MgZr₂N₃ (001) surface [Pnma, no. 62], 9.5 Å film
functional: DFT (r2SCAN)
electron work function: 2.57 eV

MoCr (010) surface [Cmmm, no. 65], 8.5 Å film
functional: DFT-PBEsol
electron work function: 4.67 eV

Zr3NbBi, (001) film, about 11 Å thick (on the ordered crystal's own axes), with Sb for the outermost Bi
functional: rMS-RPBEl
electron work function: 4.06 eV

Nb5Cu [P4/mmm], (110) surface, 9.3 Å film
functional: DFT (r2SCAN)
electron work function: 4.46 eV